formula	system	theory	remark	segregation energy from its most stable site in bulk Mo (negative if bound) (most stable site) [eV]
Al at the Σ9 (114)[1-10] symmetric tilt grain boundary in bcc Mo	1.19 solute atoms per nm²	PBEsol	the same calculation in r2SCAN missed its lab check	-0.37